HSE06 gives CrB-type MoB (-1.6% (001) biaxial strain) a near-Fermi-level density of states (DOS, window half-width ≈ 0.2 eV) of 0.324 states/eV per atom, a mean Fermi speed of 7.730 10⁵ m/s, an E$_{strained}$ − E$_{unstrained}$ of 11.61 meV atom⁻¹ and an average in-plane normal stress (+ tensile, − compressive) of -11.80 GPa.